Computed values

[MACE-MPA-0 (machine-learned potential)] ZrRh3Ge2 (P63/mmc): B_0 = 204 GPa
[rVV10] triclinic cobalt(II) hexafluoroantimonate (P-1, #2): B_0 = 25 GPa
[HSE06] BaSr3Cu2Si4O14 (Cm): B_0 = 93 GPa
[PBEsol] orthorhombic Ni3Ge2 (Pmma, #51): B_0 = 180 GPa